r2SCAN+rVV10 shifted to the HSE06 gap predicts that CsN2H5S2O6 (space group P2_12_12_1) has a refractive index at 589 nm (along a) of 1.57, a refractive index at 589 nm (along b) of 1.60 and a refractive index at 589 nm (along c) of 1.59.

r2SCAN+rVV10 shifted to the HSE06 gap predicts that CrSe3 (space group P2_1/c) has a refractive index at 589 nm (nearly perpendicular to the bc plane) of 3.25, a refractive index at 589 nm (along b) of 4.19 and a refractive index at 589 nm (at 3° from c) of 4.49.